Calculated properties

compound  space group  functional  result  measured
monoclinic In3UI2Cl6  C2/m  HSE06  calculated smallest direct band-gap energy E_g,dir 0.63 eV  -
monoclinic CrTiCl6  C2/c  HSE06  calculated smallest direct band-gap energy E_g,dir 2.45 eV  -
NaGdGe2O6  C2/c  HSE06  calculated smallest direct band-gap energy E_g,dir 5.35 eV  -
SrAg2NpBr8  P-1  HSE06  calculated smallest direct band-gap energy E_g,dir 2.08 eV  -
Li2PtF6  P42/mnm  HSE06  calculated smallest direct band-gap energy E_g,dir 4.83 eV; calculated band gap with SOC 4.65 eV; calculated smallest direct gap including spin–orbit coupling (SOC) 4.69 eV  -
monoclinic BaWO4 (barium tungstate)  P2_1/c  HSE06  calculated smallest direct band-gap energy E_g,dir 5.25 eV; calculated band gap with SOC 5.11 eV; calculated smallest direct gap including spin–orbit coupling (SOC) 5.20 eV  -
monoclinic Li2VF5  C2/c  HSE06  calculated smallest direct band-gap energy E_g,dir 3.74 eV  -
monoclinic SrCaCoN2  C2/m  r²SCAN  calculated smallest direct band-gap energy E_g,dir 0.57 eV  -
monoclinic TlIr(PO4)2  C2/m  r²SCAN  calculated smallest direct band-gap energy E_g,dir 0.39 eV  -
orthorhombic Rb2ZnGe2O6  C222_1  HSE06  calculated smallest direct band-gap energy E_g,dir 4.80 eV; calculated band gap with SOC 4.80 eV  -
orthorhombic CuGaF5  Immm  r²SCAN+U  calculated smallest direct band-gap energy E_g,dir 3.16 eV  -
tetragonal Ca2MgSi2O7 (dicalcium magnesium disilicate)  P-42_1m  GW (G0W0@r²SCAN)  calculated smallest direct band-gap energy E_g,dir 8.22 eV; quasiparticle residue at the top of the valence band 0.80; quasiparticle renormalization factor Z at the CBM 0.86  -
monoclinic Rb2PtI4Cl2  C2/m  HSE06  calculated smallest direct band-gap energy E_g,dir 1.55 eV; calculated band gap with SOC 1.25 eV; calculated smallest direct gap including spin–orbit coupling (SOC) 1.55 eV  -
monoclinic AgPbBiSe3  P2_1/m  r²SCAN+rVV10  calculated smallest direct band-gap energy E_g,dir 1.19 eV; calculated band gap with SOC 0.66 eV  AgPbBiSe3 (cubic, Fm-3m): band gap 0.48 eV
monoclinic MnTi2Se4  C2/m  HSE06  calculated smallest direct band-gap energy E_g,dir 0.95 eV  -
KCoVSe3  P21/m  r²SCAN  calculated smallest direct band-gap energy E_g,dir 0.38 eV  -